Formula & Space group & System & Theory & Remark & Result & measured \\
\hline
Hg$_{3}$BeTe$_{4}$ & P-43m & - & r2SCAN & - & bulk modulus 44 GPa & - \\
NiCoLaAs$_{2}$ & I-4m2 & (100) facet, 8.1-Å-thick slab & HISS & doubtful & work function 4.20 eV & - \\
In2Te3 & C2/m & - & HSE06 & - & calculated band gap 0.00 eV & In2Te3 (β, F-43m): band gap = 1.02 eV (300 K, indirect, optical) \\
Sc$_{10}$Sb$_{3}$As$_{5}$Se$_{2}$ & Pm & - & r2SCAN+SOC & - & density of states within about 0.4 eV of the Fermi level 0.284 states/eV per atom & - \\